First-principles data

We ran PBEsol + non-self-consistent spin-orbit coupling on rescaled r2SCAN geometries on a freestanding 2.98 nm thick membrane with (100) surface orientation, made of cubic ZrN (Fm-3m) (13 atomic layers thick, [001] transport direction, T = 300 K) (remark: not checked against measurements) and found that its ballistic Landauer conductance per unit width at μ − EF = -0.2 eV is 35.1 G₀/nm, its ballistic Landauer conductance per unit width at μ − EF = -0.1 eV is 36.0 G₀/nm, its ballistic Landauer conductance per unit width at μ − EF = +0.1 eV is 37.0 G₀/nm and its ballistic Landauer conductance per unit width at μ − EF = +0.2 eV is 38.0 G₀/nm.
We ran binary-encounter-Bethe (BEB) theory on G0W0 levels//ωB97X-D3(BJ) on gaseous Si(OEt) (name: ethoxosilicon) (remark: not checked against measurements) and found that its total cross section for ionization by electron impact at 50 eV is 10.8 Å², its total cross section for ionization by electron impact at 70 eV is 11.2 Å², its total cross section for ionization by electron impact at 100 eV is 10.8 Å², its total cross section for ionization by electron impact at 200 eV is 8.42 Å², its total cross section for ionization by electron impact at 500 eV is 4.89 Å² and its total cross section for ionization by electron impact at 1000 eV is 2.95 Å².
When an In atom (with a share of the trapped electrons; neighbours O at 2.16, 2.23, 2.31, 2.31 and 2.51 Å; nearest metal Ga at 2.61 Å; 3.75 Å from the defect) at interstitial H (charge -1; as a hydroxyl; nearest metals Ga at 2.3 Å, In at 2.5 Å, In at 2.5 Å, In at 2.8 Å and Ga at 3.1 Å) in amorphous In-Ga oxide (In:Ga = 1:2) is calculated with DFT-r2SCAN (remark: a learned potential made the glass; metals trap two of the electrons, and in HSE06 such forms are almost never as stable as charge +1; includes a lasting rearrangement of the glass), the excess s-electron population in the atomic sphere over that of the same atom in the absence of the defect is 0.14.
We ran DFT-r2SCAN on an In atom (bonded to 5 O; to 6 O without the defect; 2.53 Å from the defect) at an O vacancy (charge +2; the missing O was bonded to 1 In and 2 Ga; nearest metals Ga at 1.8 Å, Ga at 2.3 Å, In at 2.5 Å, In at 3.1 Å and In at 3.4 Å) in non-crystalline In-Ga oxide of metal composition In:Ga = 1:1 (remark: such values missed their lab check, which had only other elements; a learned potential made the glass) and found that its QCC C_Q for In-115 is 94 MHz and its ηQ is 0.81.
When carbon at the nitrogen position neighboring scandium at the aluminum position in AlN (charge 0, spin 1/2, about C3v symmetry, nucleus: N with 4 Al at 1.88 to 1.90 Å, 2.93 Å from the atom with the most spin, mean of 3 alike) is calculated with r2SCAN on HSE06 geometries (remark: in a test radical the isotropic part was over 25% off the all-electron value), the isotropic ¹⁴N hfcc is 7.22 MHz and the axial part b of the ¹⁴N hyperfine interaction (A∥ = a_iso + 2b) is 2.67 MHz.
We ran DFT-HSE06 on zinc at the gallium position neighboring a nitrogen monovacancy in GaN (most stable geometry for each charge state) (remark: not checked against measurements) and found that its lowest principal value of the defect elastic dipole, q = +2, Fermi energy at the valence-band maximum (expansion positive) is 10.0 eV, its second-largest principal value of the elastic dipole tensor Pij at q = +2 with the Fermi level at the valence band edge (positive sign for expansion) is 14.9 eV and its largest elastic dipole eigenvalue at charge +2, Fermi energy at the valence-band maximum (positive if the lattice expands) is 16.6 eV.
When an adatom of Al on free-standing monolayer SnSe (puckered) is calculated with r2SCAN+rVV10 + SOC (remark: such values missed their lab check), the (+/2+) double donor level above the valence band is -0.27 eV, the (+/2+) double donor level below the conduction band is 1.57 eV, the (+2/+1) charge transition level relative to the vacuum level is -4.92 eV, the (-/+) transition level above the valence band is 1.07 eV, the (-/+) transition level below the conduction band is 0.23 eV and the (+1/-1) charge transition level relative to the vacuum level is -3.57 eV.
When He interstitial at the perfect 60° dislocation in cubic Si (Fd-3m) (Burgers vector 1/2⟨110⟩, line along ⟨110⟩, glide plane (111), core structure: glide set, with a 5/7 ring and its core atoms paired along the line, one defect per 15.4 Å of line) is calculated with DFT-r2SCAN, the He nearest-neighbour distance at the dislocation core (q = 0) is 2.73 Å, the Löwdin charge on He at the dislocation core in charge state 0 is 0.03 e, the core-centre distance of the minimum-energy site, charge 0 is 1.0 Å and the excess Voronoi cell volume in the defect-free core at its preferred segregation site (charge state 0) is 6.6 %.
When the aqueous-phase ligand exchange between [WO2(C2H3O2)(OH)(H2O)2] and C2H4O2 yielding [WO2(C2H4O2)2(OH)2] + H2O (ligand, in any protonation state: acetate) is calculated with LC-ωPBE-D3(BJ)/SMD//B3LYP-D4 with no outer waters (remark: not checked against measurements, and ωB97M-V/SMD's mean absolute error on binding constants is 9.3 log units), the log K at 25 °C is -1.0.
When interstitial O at the Σ5 (310)[001] symmetric tilt grain boundary in θ-CuAl2 (2.2 solute atoms per nm²) is calculated with LAK + Landauer transport (remark: the same calculation in r2SCAN missed its lab check on pure metals' clean boundaries; may include another fault beside the boundary; may not be converged), the change in specific resistance relative to the clean grain boundary is 0.276 fΩ m², the resistance-area product is 0.799 fΩ m², the average probability of electron reflection is 42.0 % and the area-normalised Landauer conductance, G/A is 0.5259 ×10¹⁵ S/m².
When the reaction Si3H8* → SiH3SiHSiH3* + H* on Si-terminated tetragonal MoSi2(112) precovered with 3.6 (Cp) per nm² (1.65 nm² cell) is calculated with optB88-vdW//rev-vdW-DF2 (remark: not checked against measurements; the layer rearranges into a higher form than its reference, and a lower one may exist; the search may have missed a lower arrangement of the layer), the surface reaction energy ΔE, each adsorbate in its own cell is 0.34 eV.
When a single Co adatom on Cu(100) with W in a quarter of its top layer is calculated with DFT-PBEsol (remark: not checked against measurements; a lower site may have been missed; the adatom is metastable, as it's lower once it enters or rearranges the surface; the adatom is partly embedded, or the surface buckles under it; the added element's arrangement is assumed), the lowest-barrier direction's hop activation energy is 0.643 eV and the Ea for exchange with a surface atom is 0.643 eV.
We ran DFT-HSE06 on sodium at the zinc position neighboring sulfur at the oxygen position in ZnO (charge 0, spin 1/2, about C3v symmetry, nucleus: O with 3 Zn at 1.91 to 1.94 Å and 1 Na at 2.13 Å, 3.44 Å from the atom with the most spin, mean of 3 alike) (remark: this charge is never the stable one) and found that its principal component of A(¹⁷O) with the smallest absolute value is 1.20 MHz, its intermediate-magnitude principal value of the ¹⁷O hyperfine tensor is 1.30 MHz, its largest-magnitude principal value of the ¹⁷O hyperfine tensor is -17.9 MHz and its core correction A1c to the ¹⁷O Fermi-contact hyperfine coupling is 5.46 MHz.
We ran r2SCAN+rVV10 on hexagonal WS2 (P63/mmc) (2H, (0001)[2-1-10] shear, all other stress components relaxed) and found that its τ_true at shear strain γ = 1.4% is 0.24 GPa, its τ_true at shear strain γ = 3.5% is 0.50 GPa, its τ_true at shear strain γ = 5.2% is 0.64 GPa, its τ_true at shear strain γ = 6.1% is 0.67 GPa, its τ_true at shear strain γ = 7% is 0.68 GPa and its τ_true at shear strain γ = 7.9% is 0.67 GPa.
When an O atom (neighbours Zn at 1.94 Å (which has 5 O), Zn at 1.98 Å (5 O), Zn at 2.01 Å (4 O), In at 2.26 Å (6 O)) in non-crystalline In-Zn oxide of metal composition In:Zn = 1:5 (sample 2, generated by quenching, no defect introduced, smeared by 1 eV, energy axis anchored to the peak position measured for ZnO) is calculated with r2SCAN with half a core hole (remark: such values missed their lab check; a learned potential made the glass), the O K-edge onset energy (σ = 0.25 Mb) is 531.69 eV, the O K-edge XAS centroid (528–548 eV) is 538.64 eV, the O K-edge XAS peak position (1st of 2 peaks) is 534.3 eV and the absorption peak position E_peak at the O K edge (peak 2 of 2) is 537.6 eV.
When the 108 O atoms in non-crystalline In-Ga oxide of metal composition In:Ga = 1:5 (no defects, quench #4) is calculated with HSE06 on r2SCAN geometries (remark: such values missed their lab check; a learned potential made the glass), the mean absolute C_Q(¹⁷O) (all sites) is 4.99 MHz, the mean absolute ¹⁷O quadrupolar coupling constant C_Q over the 4 sites coordinated by 2 metal atoms is 6.15 MHz, the mean absolute ¹⁷O quadrupolar coupling constant C_Q over the 91 sites coordinated by 3 metal atoms is 5.27 MHz and the mean absolute ¹⁷O quadrupolar coupling constant C_Q over the 13 sites coordinated by 4 metal atoms is 2.64 MHz.